Computed values

the elementary step CH3OH* + * → CH2OH* + H* on tetragonal MoSi2(112) with Si termination was studied in optB88-vdW//rev-vdW-DF2 (remark: the same calculation in rev-vdW-DF2 missed its lab check), where its intrinsic activation energy of the surface step, from the adsorbed reactant equals 1.77 eV and its transition-state level on the energy profile, with the gas-phase reactant as zero equals 1.06 eV.
Co in P63/mmc (under a constant hydrostatic tension of 2 GPa, in tension along [2-1-10], other stresses relaxed, stress and strain counted from the hydrostatic state) was studied in DFT (PBEsol), where its volume change at 10% tensile strain equals 2.9 %.
Within r²SCAN+rVV10, HfCl4 adsorbed on a full inhibitor layer of pyridine (bound by pyridine → C5H4N* + ½ H2; 4.5 per nm²) on TiN(100) (clean surface) (1.78 nm² cell) is found to have a d_min(Hf_molecule–H_inhibitor) of 2.91 Å, a z-position of the precursor Hf relative to the top heavy atom of the undisturbed layer of 2.8 Å and a total Bader charge of the adsorbed molecule of -0.10 e.
Within RPBE + defect scattering theory, Cl substituting for Ni in an off-center position in Ni3Si in Pm-3m (remark: not checked against measurements) is found to have a dilute-limit defect resistivity per at.% of 156 μΩ cm per at.%.
Within ωB97M-V//r²SCAN+rVV10, SiMe3Cl adsorbed on Ge(100)-(2×1), with one Cl on each dimer atom (coverage 0.78 per nm², intact) (remark: not checked against measurements) is found to have an adsorbate binding energy E_b (more negative = stronger binding) of -0.33 eV.
Si-Ge bond breaking by H3PO4(aq) in SiGe modeled as a Si(GeH3)(OH)2-GeH3 cluster (3 further explicit waters, etchant at 1 mol/L, associative path) was studied in LC-ωPBE-D3(BJ)/SMD//B3LYP-D4 (remark: this method missed its lab check; the change with temperature is unreliable; ωB97M-V's barriers for Ge and SiGe are far above those from measured etch rates), where its log10 of the reaction rate per bond in 1/s from the Eyring equation at 80 °C with 1 M etchant equals -3.0 and its log10 of the reaction rate per bond in 1/s from the Eyring equation at 160 °C with 1 M etchant equals -2.2.
Within PBE0-D3(BJ), the gas-phase reaction In(NMe2) → InH + MeN=CH2 (remark: not checked against measurements; the saddle lies below the separated products) is found to have a single-step enthalpy barrier at 298 K of 132.9 kJ mol⁻¹ and a ΔS‡ (298 K, 1 bar), one step of 11 J/(mol K).
CH3CH2CH adsorbed on the Al/Sc-terminated Al3Sc(111) surface was studied in rev-vdW-DF2, where its closest C(ads)–Al(surf) contact equals 2.11 Å, its closest C(ads)–Sc(surf) contact equals 2.26 Å, its closest H(ads)–Sc(surf) contact equals 2.15 Å, its longest intra-adsorbate C-H bond length equals 1.13 Å and its C–C bond distance in the adsorbate equals 1.53 Å.